First-principles data

trigonal CsGeO6I (#149) by MACE-MPA-0 (machine-learned potential) -> modulus of rigidity (Hill average) 17.01 GPa, isotropic Young's modulus in the Voigt–Reuss–Hill (VRH) scheme 44.26 GPa, elastic tensor component C11 127.3 GPa, elastic tensor component C12 49.56 GPa, elastic tensor component C13 8.25 GPa, elastic tensor component C33 33.50 GPa
Sb2Si3S9 (P63/m), +2% biaxial strain in the (0001) plane, other dimensions held by rev-vdW-DF2 -> effective mass of electrons 0.81 mₑ
Ge6TiTe8 (R-3) by DFT (LDA) -> theoretical band gap 0.5 eV
trigonal Ru3RhPt2 (#156) by DFT-PBEsol -> E_form 0.0 eV/atom
Ga5Al3N4P4 (R3m) by DFT-r2SCAN -> volume per atom 15 A^3/atom
trigonal Cd5ZnSe5Te (#143) by DFT (LDA) -> theoretical Eg (direct) 0.293 eV
cubic calcium metasilicate perovskite, -1.5% biaxial strain parallel to (001) by DFT-HSE06 -> theoretical band gap 6.0 eV
orthorhombic La2CuO4 (lanthanum cuprate) (#64) by DFT-r2SCAN -> longest La–neighbour distance in the first coordination sphere 2.736 Å